First-principles data

Formula; Symmetry; Theory; Average volume per atom [Å3/atom]
Pd4AuSn; C2/m; r2SCAN meta-GGA; 16.1
Ta₂CoS₆; C2/m; r2SCAN+rVV10; 19.1
Cr₂MnGeTe₆; R3; r2SCAN+rVV10; 26.3
SrCaS₂O₈; P-3m1; r2SCAN meta-GGA; 14.8